At the r²SCAN level, Al solute atom at the [1-10]-axis Σ3 symmetric tilt CSL boundary on the (111) plane of bcc W (most stable interstitial site, one solute atom per 0.70 nm²) (remark: this method missed its lab check) shows an energy change on moving the solute from a substitutional site in bulk W to the segregation site of -0.32 eV.